{"compound": "zinc-blende HfC", "space_group": "F-43m", "system": "+2.4% uniaxial strain along [111]", "method": "PBE0@PBE", "remark": "doubtful: the step to a band edge, which was taken from another method's bands, may not hold here", "theoretical smallest direct gap [eV]": 1.498}